First-principles data

Crystal & Symmetry & Method & Mean atomic volume [A^3/atom] \\
\hline
tetragonal thallium indium fluoride (TlIn$_3$F$_6$) & P4/mmm & r2SCAN+rVV10 & 17.5 \\
monoclinic magnesium beryllium telluride (MgBe$_3$Te$_4$) & C2 & r2SCAN+rVV10 & 24.9 \\